First-principles data

| formula | space group | case | theory | E_vac − E_VBM at the G0W0 level [eV] | depth of the G0W0 conduction band minimum below the vacuum level at the most stable surface [eV] |
|---|---|---|---|---|---|
| AlPS4 | P21/c | (100) surface | band alignment in G0W0 (on r2SCAN's bands) | 7.71 | 3.12 |